HSE06 on r2SCAN geometries predicts that an O atom (neighbours Ga at 1.92 Å (which has 3 O), Zn at 2.01 Å (5 O), Zn at 2.07 Å (4 O), In at 2.26 Å (6 O); 3.02 Å from the defect) at an O vacancy holding one H (charge 0; as H on metal; the missing O was bonded to 1 In, 1 Ga and 1 Zn; nearest metals Zn at 1.8 Å, Ga at 1.8 Å, In at 2.5 Å, Ga at 3.1 Å and Zn at 3.2 Å) in amorphous In-Ga-Zn oxide (In:Ga:Zn = 1:3:2) (remark: not checked against measurements; a learned potential made the glass; this form is never the stable one in HSE06) has a ¹⁷O isotropic hyperfine coupling constant of -59.8 MHz, a smallest-magnitude principal value of the ¹⁷O hyperfine tensor of -49.3 MHz, an intermediate-magnitude ¹⁷O A-tensor principal component of -49.6 MHz and a ¹⁷O hyperfine tensor eigenvalue of greatest magnitude of -80.5 MHz.
LAK on r2SCAN geometries predicts that an O atom (neighbours Ga at 1.87 Å (which has 4 O), Ga at 1.97 Å (5 O), Ga at 2.01 Å (5 O); 3.34 Å from the defect) at an O vacancy (charge +1; the missing O was bonded to 1 In, 1 Ga and 2 Zn; nearest metals Zn at 1.8 Å, Zn at 1.9 Å, Ga at 2.3 Å, In at 2.5 Å and Zn at 2.8 Å) in amorphous In-Ga-Zn oxide (In:Ga:Zn = 1:3:6) (remark: not checked against measurements; a learned potential made the glass; this form is never the stable one in HSE06) has a ¹⁷O isotropic hyperfine coupling constant of -44.9 MHz, a smallest-magnitude principal value of the ¹⁷O hyperfine tensor of -37.6 MHz, an intermediate-magnitude ¹⁷O A-tensor principal component of -37.7 MHz and a ¹⁷O hyperfine tensor eigenvalue of greatest magnitude of -59.5 MHz.
HSE06 on r2SCAN geometries gives an O atom (neighbours Ga at 1.82 Å (which has 4 O), Ga at 1.83 Å (3 O), Zn at 2.19 Å (4 O); 1.87 Å from the defect) at an O vacancy holding one H (charge 0; as H on metal; the missing O was bonded to 1 Ga and 2 Zn; nearest metals Zn at 1.5 Å, Zn at 2.1 Å, Ga at 2.7 Å, Ga at 3.0 Å and Ga at 3.4 Å) in Ga-Zn-O in the amorphous phase (Ga:Zn at. ratio 1:1) (remark: not checked against measurements; a learned potential made the glass; this form is never the stable one in HSE06) a ¹⁷O isotropic hyperfine coupling constant of -39.0 MHz, a smallest-magnitude principal value of the ¹⁷O hyperfine tensor of -26.2 MHz, an intermediate-magnitude ¹⁷O A-tensor principal component of -26.9 MHz and a ¹⁷O hyperfine tensor eigenvalue of greatest magnitude of -64.0 MHz.
LAK on r2SCAN geometries predicts that an O atom (neighbours Ga at 1.84 Å (which has 3 O), Ga at 1.89 Å (5 O), Ga at 1.90 Å (4 O); 2.74 Å from the defect) at an O vacancy (charge +1; the missing O was bonded to 2 In and 2 Ga; nearest metals Ga at 1.8 Å, In at 2.1 Å, In at 2.2 Å, Ga at 2.5 Å and Ga at 3.8 Å) in In-Ga-O in the amorphous phase (In:Ga at. ratio 1:2) (remark: not checked against measurements; a learned potential made the glass; this form is never the stable one in HSE06) has a ¹⁷O isotropic hyperfine coupling constant of -60.2 MHz, a smallest-magnitude principal value of the ¹⁷O hyperfine tensor of -49.1 MHz, an intermediate-magnitude ¹⁷O A-tensor principal component of -49.4 MHz and a ¹⁷O hyperfine tensor eigenvalue of greatest magnitude of -82.2 MHz.
HSE06 on r2SCAN geometries predicts that an O atom (neighbours Zn at 2.05 Å (which has 4 O), Zn at 2.07 Å (4 O), In at 2.15 Å (4 O), In at 2.17 Å (5 O); 2.92 Å from the defect) at an O vacancy (charge +1; the missing O was bonded to 3 In and 1 Ga; nearest metals In at 2.4 Å, In at 2.4 Å, In at 2.6 Å, Ga at 2.9 Å and Zn at 3.1 Å) in a-InGaZnO (In:Ga:Zn = 1:2:1) (remark: not checked against measurements; a learned potential made the glass; it may ionize in a larger cell; this form is never the stable one in HSE06) has a ¹⁷O isotropic hyperfine coupling constant of -105 MHz, a smallest-magnitude principal value of the ¹⁷O hyperfine tensor of -90.0 MHz, an intermediate-magnitude ¹⁷O A-tensor principal component of -91.0 MHz and a ¹⁷O hyperfine tensor eigenvalue of greatest magnitude of -134 MHz.
r²SCAN predicts that an O atom (neighbours Ga at 1.91 Å (which has 3 O), Ga at 1.98 Å (4 O), Zn at 2.09 Å (4 O), Zn at 2.28 Å (4 O); 3.56 Å from the defect) at an O vacancy holding one H (charge 0; as H on metal; the missing O was bonded to 2 Ga and 1 Zn; nearest metals Ga at 1.7 Å, Ga at 2.1 Å, Zn at 2.2 Å, Ga at 3.1 Å and Ga at 3.3 Å) in Ga-Zn-O in the amorphous phase (Ga:Zn at. ratio 2:1) (remark: not checked against measurements; a learned potential made the glass; it may ionize in a larger cell; this form is never the stable one in HSE06) has a ¹⁷O isotropic hyperfine coupling constant of -124 MHz, a smallest-magnitude principal value of the ¹⁷O hyperfine tensor of -109 MHz, an intermediate-magnitude ¹⁷O A-tensor principal component of -110 MHz and a ¹⁷O hyperfine tensor eigenvalue of greatest magnitude of -151 MHz.
LAK on r2SCAN geometries predicts that an O atom (neighbours Ga at 1.81 Å (which has 4 O), Zn at 1.90 Å (4 O), Zn at 1.97 Å (5 O); 2.46 Å from the defect) at an O vacancy holding two H (charge +1; as unbonded H and H on metal; the missing O was bonded to 3 Ga; nearest metals Ga at 1.7 Å, Ga at 2.1 Å, Ga at 2.5 Å, Ga at 3.0 Å and Ga at 3.4 Å) in Ga-Zn-O in the amorphous phase (Ga:Zn at. ratio 5:1) (remark: a learned potential made the glass; this form is never the stable one in HSE06) has a ¹⁷O isotropic hyperfine coupling constant of -24.0 MHz, a smallest-magnitude principal value of the ¹⁷O hyperfine tensor of -13.0 MHz, an intermediate-magnitude ¹⁷O A-tensor principal component of -13.4 MHz and a ¹⁷O hyperfine tensor eigenvalue of greatest magnitude of -45.5 MHz.
LAK on r2SCAN geometries predicts that an O atom (neighbours Ga at 1.88 Å (which has 3 O), Ga at 1.97 Å (5 O), Ga at 2.03 Å (4 O); 2.02 Å from the defect) at an O vacancy holding one H (charge 0; as H on metal; the missing O was bonded to 3 Ga; nearest metals Ga at 1.8 Å, Ga at 1.8 Å, Ga at 1.9 Å, Ga at 3.1 Å and Ga at 3.7 Å) in non-crystalline Ga2O3 (remark: not checked against measurements; a learned potential made the glass; this form is never the stable one in HSE06) has a ¹⁷O isotropic hyperfine coupling constant of -50.2 MHz, a smallest-magnitude principal value of the ¹⁷O hyperfine tensor of -41.7 MHz, an intermediate-magnitude ¹⁷O A-tensor principal component of -42.0 MHz and a ¹⁷O hyperfine tensor eigenvalue of greatest magnitude of -66.8 MHz.
r²SCAN predicts that an O atom (neighbours Zn at 1.94 Å (which has 3 O), Zn at 1.98 Å (4 O), Zn at 2.01 Å (4 O), Zn at 2.04 Å (4 O); 2.43 Å from the defect) at an O vacancy holding two H (charge +1; as two H on metals; the missing O was bonded to 2 Ga and 1 Zn; nearest metals Ga at 1.7 Å, Zn at 1.8 Å, Ga at 2.9 Å, Zn at 3.5 Å and Zn at 3.5 Å) in amorphous Ga-Zn oxide (Ga:Zn = 1:5) (remark: a learned potential made the glass; this form is never the stable one in HSE06) has a ¹⁷O isotropic hyperfine coupling constant of -40.4 MHz, a smallest-magnitude principal value of the ¹⁷O hyperfine tensor of -19.3 MHz, an intermediate-magnitude ¹⁷O A-tensor principal component of -19.4 MHz and a ¹⁷O hyperfine tensor eigenvalue of greatest magnitude of -82.4 MHz.
HSE06 on r2SCAN geometries gives an O atom (neighbours Zn at 1.95 Å (which has 3 O), Zn at 1.96 Å (4 O), In at 2.18 Å (4 O); 2.54 Å from the defect) at an O vacancy (charge +1; the missing O was bonded to 1 In and 2 Zn; nearest metals Zn at 1.5 Å, In at 2.0 Å, Zn at 2.6 Å, Zn at 3.3 Å and Zn at 3.4 Å) in a-InGaZnO (In:Ga:Zn = 2:1:3) (remark: not checked against measurements; a learned potential made the glass; it may ionize in a larger cell; this form is never the stable one in HSE06) a ¹⁷O isotropic hyperfine coupling constant of -122 MHz, a smallest-magnitude principal value of the ¹⁷O hyperfine tensor of -100 MHz, an intermediate-magnitude ¹⁷O A-tensor principal component of -101 MHz and a ¹⁷O hyperfine tensor eigenvalue of greatest magnitude of -165 MHz.
LAK on r2SCAN geometries predicts that an O atom (neighbours Zn at 1.90 Å (which has 3 O), Zn at 1.96 Å (4 O), Zn at 1.97 Å (4 O), Zn at 2.19 Å (5 O); 3.84 Å from the defect) at an O vacancy holding one H (charge 0; as H on metal; the missing O was bonded to 2 In and 2 Zn; nearest metals Zn at 2.0 Å, In at 2.1 Å, In at 2.4 Å, Zn at 3.0 Å and Zn at 3.1 Å) in amorphous In-Zn oxide (In:Zn = 1:3) (remark: not checked against measurements; a learned potential made the glass; this form is never the stable one in HSE06) has a ¹⁷O isotropic hyperfine coupling constant of -36.4 MHz, a smallest-magnitude principal value of the ¹⁷O hyperfine tensor of -24.7 MHz, an intermediate-magnitude ¹⁷O A-tensor principal component of -25.0 MHz and a ¹⁷O hyperfine tensor eigenvalue of greatest magnitude of -59.5 MHz.
HSE06 on r2SCAN geometries gives an O atom (neighbours Zn at 1.90 Å (which has 4 O), In at 2.07 Å (5 O), In at 2.08 Å (4 O); 2.48 Å from the defect) at an O vacancy holding two H (charge +1; as two H on metals; the missing O was bonded to 2 In and 1 Ga; nearest metals Ga at 1.7 Å, In at 2.0 Å, In at 2.4 Å, Ga at 3.3 Å and Zn at 3.9 Å) in low-density amorphous structure of InGaZnO4 at 4.75 grams per cubic centimetre (remark: a learned potential made the glass; the structure isn't a minimum in HSE06; this form is never the stable one in HSE06) a ¹⁷O isotropic hyperfine coupling constant of -35.7 MHz, a smallest-magnitude principal value of the ¹⁷O hyperfine tensor of -27.1 MHz, an intermediate-magnitude ¹⁷O A-tensor principal component of -27.8 MHz and a ¹⁷O hyperfine tensor eigenvalue of greatest magnitude of -52.3 MHz.
LAK on r2SCAN geometries predicts that an O atom (neighbours Ga at 1.80 Å (which has 4 O), Zn at 1.89 Å (3 O), Zn at 2.05 Å (4 O); 2.66 Å from the defect) at an O vacancy holding two H (charge +1; as two H on metals; the missing O was bonded to 2 In, 1 Ga and 1 Zn; nearest metals In at 2.1 Å, In at 2.1 Å, Ga at 2.3 Å, Zn at 2.8 Å and Ga at 3.3 Å) in a-InGaZnO (In:Ga:Zn = 3:1:2) (remark: a learned potential made the glass; this form is never the stable one in HSE06) has a ¹⁷O isotropic hyperfine coupling constant of -23.9 MHz, a smallest-magnitude principal value of the ¹⁷O hyperfine tensor of -6.8 MHz, an intermediate-magnitude ¹⁷O A-tensor principal component of -6.9 MHz and a ¹⁷O hyperfine tensor eigenvalue of greatest magnitude of -57.9 MHz.
r²SCAN predicts that an O atom (neighbours Ga at 1.87 Å (which has 4 O), Zn at 1.95 Å (4 O), Zn at 2.06 Å (4 O), Zn at 2.31 Å (4 O); 2.41 Å from the defect) at interstitial H (charge 0; as H on metal; nearest metals Zn at 1.7 Å, In at 2.2 Å, Zn at 2.4 Å, Zn at 2.6 Å and Zn at 3.2 Å) in a-InGaZnO (In:Ga:Zn = 1:1:2) (remark: a learned potential made the glass; the structure isn't a minimum in HSE06; this form is never the stable one in HSE06) has a ¹⁷O isotropic hyperfine coupling constant of -45.8 MHz, a smallest-magnitude principal value of the ¹⁷O hyperfine tensor of -24.8 MHz, an intermediate-magnitude ¹⁷O A-tensor principal component of -25.0 MHz and a ¹⁷O hyperfine tensor eigenvalue of greatest magnitude of -87.7 MHz.
LAK on r2SCAN geometries gives an O atom (neighbours Ga at 1.87 Å (which has 4 O), Zn at 2.18 Å (4 O), Ga at 2.23 Å (4 O), In at 2.25 Å (6 O); 2.93 Å from the defect) at an O vacancy (charge +1; the missing O was bonded to 1 Ga and 2 Zn; nearest metals Zn at 1.6 Å, Ga at 2.0 Å, Zn at 2.2 Å, Ga at 3.2 Å and In at 3.6 Å) in a-InGaZnO (In:Ga:Zn = 1:4:1) (remark: not checked against measurements; a learned potential made the glass; this form is never the stable one in HSE06) a ¹⁷O isotropic hyperfine coupling constant of -34.2 MHz, a smallest-magnitude principal value of the ¹⁷O hyperfine tensor of -23.7 MHz, an intermediate-magnitude ¹⁷O A-tensor principal component of -23.8 MHz and a ¹⁷O hyperfine tensor eigenvalue of greatest magnitude of -55.1 MHz.
r²SCAN gives an O atom (neighbours Zn at 1.96 Å (which has 4 O), Zn at 1.97 Å (3 O), In at 2.19 Å (6 O), In at 2.41 Å (6 O); 3.52 Å from the defect) at an O vacancy (charge +1; the missing O was bonded to 1 In and 2 Zn; nearest metals Zn at 1.8 Å, In at 2.1 Å, Zn at 2.5 Å, In at 3.5 Å and In at 3.5 Å) in In-Zn-O in the amorphous phase (In:Zn at. ratio 2:1) (remark: not checked against measurements; a learned potential made the glass; this form is never the stable one in HSE06) a ¹⁷O isotropic hyperfine coupling constant of -30.2 MHz, a smallest-magnitude principal value of the ¹⁷O hyperfine tensor of -20.4 MHz, an intermediate-magnitude ¹⁷O A-tensor principal component of -20.6 MHz and a ¹⁷O hyperfine tensor eigenvalue of greatest magnitude of -49.6 MHz.
HSE06 on r2SCAN geometries gives an O atom (neighbours Zn at 1.99 Å (which has 4 O), Zn at 2.01 Å (4 O), Zn at 2.02 Å (4 O), In at 2.05 Å (5 O); 2.55 Å from the defect) at an O vacancy (charge +1; the missing O was bonded to 2 In and 1 Zn; nearest metals Zn at 1.7 Å, In at 2.1 Å, In at 2.1 Å, Zn at 2.9 Å and Zn at 3.2 Å) in In-Zn-O in the amorphous phase (In:Zn at. ratio 1:2) (remark: not checked against measurements; a learned potential made the glass; this form is never the stable one in HSE06) a ¹⁷O isotropic hyperfine coupling constant of -27.4 MHz, a smallest-magnitude principal value of the ¹⁷O hyperfine tensor of -18.3 MHz, an intermediate-magnitude ¹⁷O A-tensor principal component of -18.4 MHz and a ¹⁷O hyperfine tensor eigenvalue of greatest magnitude of -45.5 MHz.
r²SCAN predicts that an O atom (neighbours Ga at 1.92 Å (which has 4 O), Ga at 1.97 Å (4 O), In at 2.26 Å (4 O); 2.54 Å from the defect) at an O vacancy (charge +1; the missing O was bonded to 3 In and 1 Ga; nearest metals In at 1.9 Å, In at 2.1 Å, Ga at 2.4 Å, In at 2.6 Å and In at 3.8 Å) in amorphous In-Ga oxide (In:Ga = 1:1) (remark: not checked against measurements; a learned potential made the glass; this form is never the stable one in HSE06) has a ¹⁷O isotropic hyperfine coupling constant of -52.6 MHz, a smallest-magnitude principal value of the ¹⁷O hyperfine tensor of -42.2 MHz, an intermediate-magnitude ¹⁷O A-tensor principal component of -42.3 MHz and a ¹⁷O hyperfine tensor eigenvalue of greatest magnitude of -73.3 MHz.
LAK on r2SCAN geometries gives an O atom (neighbours Zn at 1.97 Å (which has 4 O), Zn at 2.05 Å (4 O), Zn at 2.07 Å (4 O), In at 2.18 Å (3 O); 2.74 Å from the defect) at an O vacancy holding one H (charge 0; as H on metal; the missing O was bonded to 1 In and 2 Zn; nearest metals In at 1.7 Å, Zn at 2.2 Å, Zn at 2.5 Å, Zn at 2.6 Å and Zn at 3.1 Å) in In-Zn-O in the amorphous phase (In:Zn at. ratio 1:5) (remark: not checked against measurements; a learned potential made the glass; this form is never the stable one in HSE06) a ¹⁷O isotropic hyperfine coupling constant of -34.3 MHz, a smallest-magnitude principal value of the ¹⁷O hyperfine tensor of -21.3 MHz, an intermediate-magnitude ¹⁷O A-tensor principal component of -21.4 MHz and a ¹⁷O hyperfine tensor eigenvalue of greatest magnitude of -60.3 MHz.
r²SCAN predicts that an O atom (neighbours Zn at 1.96 Å (which has 5 O), Zn at 1.96 Å (4 O), In at 2.18 Å (6 O), In at 2.33 Å (5 O); 2.32 Å from the defect) at interstitial H (charge 0; as H on metal; nearest metals Zn at 1.7 Å, In at 2.1 Å, Zn at 2.6 Å, In at 2.8 Å and In at 3.0 Å) in amorphous In-Ga-Zn oxide (In:Ga:Zn = 2:1:1) (remark: a learned potential made the glass; the structure isn't a minimum in HSE06; this form is never the stable one in HSE06) has a ¹⁷O isotropic hyperfine coupling constant of -29.1 MHz, a smallest-magnitude principal value of the ¹⁷O hyperfine tensor of -4.0 MHz, an intermediate-magnitude ¹⁷O A-tensor principal component of -4.1 MHz and a ¹⁷O hyperfine tensor eigenvalue of greatest magnitude of -79.2 MHz.
r²SCAN gives an O atom (neighbours Zn at 1.94 Å (which has 4 O), Zn at 2.07 Å (5 O), Zn at 2.15 Å (5 O), In at 2.19 Å (5 O); 2.54 Å from the defect) at interstitial H (charge 0; as H on metal; nearest metals Zn at 1.8 Å, Zn at 1.8 Å, Zn at 1.8 Å, In at 2.9 Å and Zn at 3.3 Å) in a-InGaZnO (In:Ga:Zn = 5:1:6) (remark: a learned potential made the glass; the structure isn't a minimum in HSE06; this form is never the stable one in HSE06) a ¹⁷O isotropic hyperfine coupling constant of -31.2 MHz, a smallest-magnitude principal value of the ¹⁷O hyperfine tensor of -9.7 MHz, an intermediate-magnitude ¹⁷O A-tensor principal component of -10.0 MHz and a ¹⁷O hyperfine tensor eigenvalue of greatest magnitude of -73.9 MHz.
LAK on r2SCAN geometries gives an O atom (neighbours Ga at 1.83 Å (which has 3 O), Ga at 2.10 Å (6 O), In at 2.17 Å (4 O), In at 2.36 Å (6 O); 3.2 Å from the defect) at an O vacancy (charge +1; the missing O was bonded to 1 In, 2 Ga and 1 Zn; nearest metals In at 2.0 Å, Ga at 2.0 Å, Zn at 2.5 Å, Ga at 2.5 Å and Ga at 3.5 Å) in a-InGaZnO (In:Ga:Zn = 3:2:1) (remark: not checked against measurements; a learned potential made the glass; this form is never the stable one in HSE06) a ¹⁷O isotropic hyperfine coupling constant of -34.9 MHz, a smallest-magnitude principal value of the ¹⁷O hyperfine tensor of -22.1 MHz, an intermediate-magnitude ¹⁷O A-tensor principal component of -22.5 MHz and a ¹⁷O hyperfine tensor eigenvalue of greatest magnitude of -60.2 MHz.
LAK on r2SCAN geometries predicts that an O atom (neighbours Ga at 1.86 Å (which has 5 O), Ga at 1.89 Å (6 O), In at 2.12 Å (5 O); 3.18 Å from the defect) at an O vacancy (charge +1; the missing O was bonded to 1 In and 2 Ga; nearest metals Ga at 2.0 Å, In at 2.1 Å, Ga at 2.6 Å, Ga at 2.9 Å and In at 3.6 Å) in In-Ga-O in the amorphous phase (In:Ga at. ratio 2:1) (remark: not checked against measurements; a learned potential made the glass; the structure isn't a minimum in HSE06; it may ionize in a larger cell; this form is never the stable one in HSE06) has a ¹⁷O isotropic hyperfine coupling constant of -64.1 MHz, a smallest-magnitude principal value of the ¹⁷O hyperfine tensor of -55.6 MHz, an intermediate-magnitude ¹⁷O A-tensor principal component of -55.9 MHz and a ¹⁷O hyperfine tensor eigenvalue of greatest magnitude of -80.7 MHz.
HSE06 on r2SCAN geometries predicts that an O atom (neighbours In at 2.08 Å (which has 5 O), In at 2.09 Å (5 O), In at 2.18 Å (6 O); 2.96 Å from the defect) at an O vacancy (charge +1; the missing O was bonded to 3 In and 1 Ga; nearest metals Ga at 1.8 Å, In at 2.4 Å, In at 2.4 Å, In at 2.5 Å and Ga at 3.6 Å) in a-InGaZnO (In:Ga:Zn = 2:1:2) (remark: not checked against measurements; a learned potential made the glass; this form is never the stable one in HSE06) has a ¹⁷O isotropic hyperfine coupling constant of -44.2 MHz, a smallest-magnitude principal value of the ¹⁷O hyperfine tensor of -35.5 MHz, an intermediate-magnitude ¹⁷O A-tensor principal component of -36.2 MHz and a ¹⁷O hyperfine tensor eigenvalue of greatest magnitude of -60.8 MHz.